When 6H-SiC is calculated with LDA (remark: doubtful: it includes the strain energy of another functional's geometry), the total-energy difference E − E_P3m1 is -729.0 meV per atom.